crystal; space group; system; method; remark; result
ZnSnO3; C2/m; -; DFT-LDA; -; "shortest Zn nearest-neighbour distance 1.895 Å; longest center-to-vertex distance in the Zn coordination polyhedron 1.982 Å"
YGa2; P6/mmm; -; DFT-LDA; -; "density of states within about 0.2 eV of the Fermi energy 0.415 states/eV per atom; ⟨v_F⟩ 6.323 10⁵ m/s"
ordered In0.5Ga0.5S; P-6m2; P = 2 GPa; PBE+D3(BJ); -; softest optical mode frequency at q = 0 (negative if unstable) 28.49 cm⁻¹
Sn2CSi; P-4m2; -; PET-MAD-S 1.6 (machine-learned potential); -; formation energy from the elements 0.64 eV per atom
NbSn3S6Se2; Cm; -; DFT (PBEsol); -; average nearest-neighbor distance at the 6-coordinate Nb site 2.499 Å
TiMoN; I-4m2; -; DFT (PBEsol); -; volume per atom 11.7 Å³/atom
ordered BaZr0.5Ti0.5O3; P4mm; +3% biaxial strain parallel to (001); PET-MAD-S 1.6 (machine-learned potential); -; "E(ε) − E(0) 23.45 meV per atom; average in-plane stress (σ_xx + σ_yy)/2 (tensile > 0) 8.574 GPa"
FePtNi3; I4mm; -1% biaxial strain parallel to (001); DFT (PBE); -; "density of states within about 0.2 eV of the Fermi energy 1.275 states/eV per atom; spin polarization around the Fermi energy -66.28 %; highest spin moment of any atom 2.738 μB; E(ε) − E(0) 1.872 meV per atom; average in-plane stress (σ_xx + σ_yy)/2 (tensile > 0) -2.689 GPa"
zinc-blende SiGe; F-43m; -1.5% biaxial strain in the (001) plane; GW (G₀W₀@PBE); -; calculated lowest direct band-gap energy E_dir 2.467 eV
Ag5CuSn2; Pm; -; DFT (PBEsol); -; volume per atom 17.5 Å³/atom
Zr3TaTe8; P2/m; -; DFT (PBE); -; calculated energy band gap 0.00 eV
Mg2CdZnO4; Pm; -1.6% biaxial strain in the (001) plane; MACE-MPA-0 (machine-learned potential); -; "E(ε) − E(0) 3.065 meV per atom; average in-plane stress (σ_xx + σ_yy)/2 (tensile > 0) -2.325 GPa"
ordered Ge0.5Si0.5C; P6_3mc; -; PET-OMat-S+D3(BJ) (machine-learned potential); -; formation energy from the elements 0.03 eV per atom
GeBi2Te4; -; 2D form; HSE06 hybrid DFT; doubtful; calculated lowest direct band-gap energy E_dir 1.537 eV
NbN; Fm-3m; -; TPSS; doubtful: the pseudopotential, basis or grid may have caused an error; density of states within about 0.2 eV of the Fermi energy 0.512 states/eV per atom
half-Heusler LuAuSn; -; +1.6% uniaxial deformation along [001], cell otherwise fixed; PET-OMAD-S (machine-learned potential); -; "E(ε) − E(0) 2.421 meV per atom; uniaxial stress (tension positive) 2.030 GPa"